First-principles data

RbKCs2Se2 (P-4m2, tetragonal); MACE-MPA-0 (machine-learned potential); bulk modulus K: 20 GPa